According to GGA-PBEsol, Ti3CN2 (Immm, #71) (+2.4% biaxial strain in the (010) plane) has an average DOS within approximately ±0.2 eV of the Fermi level of 0.369 states/eV per atom, an energy difference ΔE with respect to the unstrained lattice of 21.29 meV atom⁻¹ and a direction-averaged in-plane stress σ_ip (positive for tension) of 14.19 GPa.

At the r²SCAN level, tetragonal perovskite SrRuO3 (I4/mcm, #140) (-3% biaxial strain in the (001) plane, other dimensions held) shows a calculated bandgap energy of 0.00 eV. Experiment gives unstrained SrRuO3 (phase not stated) a band gap of 0 eV (metallic, no gap).

At the revPBE level, ordered RuCoZnSi0.5Ge0.5 (P-4m2, #115) (+6.75% shear strain between [100] and [001]) (remark: doubtful) shows an average DOS within approximately ±0.2 eV of the Fermi level of 0.383 states/eV per atom.

At the SevenNet-0+D3(BJ) (machine-learned potential) level, SnSiO4 (Imm2) shows a softest optical mode frequency at q = 0 (negative if unstable) of -85.13 cm⁻¹.

At the GW (G₀W₀@PBE) level, ordered Ga0.5In0.5AlO3 (P-3m1, #164) shows a calculated direct band gap of 4.705 eV.

At the revTPSS level, Fe3PtSeTe3 (P3m1, #156) shows a calculated bandgap energy of 0.00 eV.

At the GGA-PBEsol level, ordered Sc0.5In0.5N (P3m1, #156) shows a V/N of 14.8 Å³/atom.

According to GGA-PBEsol, PbSrSb4O12 (P-31m) has a ρ of 6.186 g/cm³, a ⟨d_NN⟩ of 2.060 Å, an a-axis lattice constant of 5.301 Å, a unit-cell parameter c of 10.74 Å and a mean distance between the strontium site and the 6 closest atoms of 2.542 Å.

At the HSE06@PBE level, AlPO4 (I-4, #82) (-2.25% biaxial strain in the (001) plane) shows a calculated direct band gap of 7.779 eV.

At the LDA level, Ni4Cu3Sn7 (P3m1, #156) (on the lattice of Ni4Cu3In7) shows a net magnetization of 0.04 μ_B/atom.

At the GGA-PBEsol level, TlAlSe2 (I4/mcm, #140) (+0.75% biaxial strain in the (100) plane) shows a V/N of 25.5 Å³/atom.

According to GGA-PBEsol, Sr4Bi3 (I-43d) (+2.4% uniaxial strain along [111]) (remark: doubtful) has an average DOS within approximately ±0.4 eV of the Fermi level of 0.545 states/eV per atom.